Formula, Theory, Minimum adsorbate–surface Ru–Si distance [Å], Shortest ruthenium-ruthenium bond from adsorbate to surface [Å], Internal Ru-O bond length of the adsorbate [Å], Internal O-H bond length of the adsorbate [Å]
Ru(OH) on CsCl-type RuSi(110) terminated by both Ru and Si, rev-vdW-DF2, 2.26, 2.63, 1.88, 0.98